We ran HSE on the neutral S vacancy in Al<sub>2</sub>CaS<sub>2</sub>Se<sub>2</sub> (No. 66) (56-atom cell) and found that its mean outward displacement of first-shell atoms from the defect site is -0.176 angstrom and its maximum displacement of a host atom from its unrelaxed position is 0.211 angstrom.
We ran PET-MAD-S 1.6 (machine-learned potential) on the neutral Zn vacancy (8-fold site) in Ga<sub>3</sub>Sr<sub>3</sub>Zn<sub>8</sub> (No. 2) (28-atom cell, from the pure elements) (remark: doubtful: a label or description may not fit the structure that was computed) and found that its energy of formation is 0.9 eV.
When the (110) face of SnTe<sub>3</sub> (No. 123) (9.4 Å film) is calculated with r²SCAN, the surface energy σ is 0.2 J/m^2.
We ran GGA-PBEsol on a (0001)-oriented slab of IrO<sub>6</sub>Ru<sub>2</sub> (about 8 Å thick ({111} on the underlying cubic axes), with Se for the outermost O) and found that its electron work function is 5.2 eV.
When the (010) surface of Pb3SnS4 (P21/m) (10.3 Å film) is calculated with SCAN+rVV10 (remark: doubtful: it includes the strain energy of another functional's geometry), the surface energy σ is 0.5 J/m^2.
We ran GGA-PBEsol on a neutral Co vacancy (site 3 of 6) in Ta2NbMoCo12 (C2) (32-atom cell) and found that its density of states N(E) averaged over approximately E<sub>F</sub> ± 0.4 eV is 1.045 states/eV per atom.
When PtNi2CuAl4 (P4mm) is calculated with r²SCAN, the density of states N(E) averaged over approximately E<sub>F</sub> ± 0.2 eV is 0.308 states/eV per atom.
When a (11-20) film of BaCu2Al (about 13 Å thick (on the ordered crystal's own axes)) is calculated with WC, the computed band gap is 0.0 eV.
We ran GGA-PBEsol on Au<sub>3</sub>Ni<sub>4</sub> (No. 139) (remark: without LO-TO splitting) and found that its highest-frequency Γ mode without LO–TO splitting is 252 1/cm.
When the (010) face of TiSi2-type Ge<sub>2</sub>Ti (10.7 Å film) is calculated with r²SCAN, the electron work function is 4.7 eV.
We ran HISS on the (100) face of Fe<sub>2</sub>Ir<sub>5</sub>Ni<sub>2</sub> (No. 12) (10.5 Å film) (remark: not the ground state) and found that its computed band gap is 0.0 eV.
We ran r²SCAN on a neutral O vacancy in Ra2FeTaO6 (Fm-3m) (40-atom cell) (remark: not the ground state) and found that its total magnetization of the cell is 18 μB and its largest atomic spin magnetic moment is 4.002 μB.
We ran HSE on the (010) face of B<sub>2</sub>FeMn (No. 38) (7.2 Å film) and found that its density of states N(E) averaged over approximately E<sub>F</sub> ± 0.2 eV is 0.274 states/eV per atom, its spin polarization around the Fermi energy is 0.73 % and its largest atomic spin magnetic moment is 3.647 μB.
When a Mg atom occupying a Na lattice site in AsF<sub>6</sub>NaRb<sub>2</sub> (No. 225) (1 in 4) is calculated with GGA-PBEsol, the substitution energy E<sub>sub</sub> is 0.5 eV.
When Au<sub>4</sub>Ta (No. 139) is calculated with GGA-PBEsol, the B<sub>0</sub> is 186 GPa.
We ran LDA on Al<sub>3</sub>GaS<sub>6</sub> (No. 8) (remark: doubtful: it includes the strain energy of another functional's geometry) and found that its excess enthalpy over a mechanical mixture of I41md Ga<sub>2</sub>S<sub>3</sub> and I41md Al<sub>2</sub>S<sub>3</sub> is 1.491 meV per atom.
When a sheet of HfPt2S2Se4 (C2/m) (2 layers) is calculated with rev-vdW-DF2 (remark: doubtful: the cells may differ in a second way, such as a distortion that only some of them made, so their differences needn't come from the stated change), the computed minimum direct energy gap is 1.015 eV.
When the neutral In vacancy in Au<sub>4</sub>InSrZn (No. 119) (28-atom cell) is calculated with r²SCAN, the density of states N(E) averaged over approximately E<sub>F</sub> ± 0.4 eV is 0.290 states/eV per atom.
When the (100) face of As<sub>4</sub>Cd<sub>2</sub>GeSn (No. 82) (9.0 Å film) is calculated with r²SCAN, the surface energy σ is 0.7 J/m^2.
We ran WC on Hf2Pd3In (P-3m1) (remark: doubtful: it includes the strain energy of another functional's geometry) and found that its E<sub>f</sub> is -0.7 eV atom⁻¹.
When Au<sub>3</sub>La<sub>3</sub>Mg<sub>2</sub>Sn (No. 38) is calculated with GGA-PBEsol, the density of states N(E) averaged over approximately E<sub>F</sub> ± 0.4 eV is 0.650 states/eV per atom.
We ran vdW-DF-C09 on neutral antisite Cu on the Zn sublattice (next to 4 Ir and 8 Zn) in CuIr<sub>2</sub>Zn<sub>5</sub> (No. 139) (32-atom cell) and found that its density of states N(E) averaged over approximately E<sub>F</sub> ± 0.4 eV is 0.320 states/eV per atom.
When a sheet of ScBi2SbSe6 (Cm) (1 layer) is calculated with HSE06+D3, the electron effective mass m* is 0.21 m_0.
We ran GGA-PBEsol on Al<sub>4</sub>AsGaP<sub>4</sub> (No. 8) and found that its E<sub>f</sub> is -0.5 eV atom⁻¹.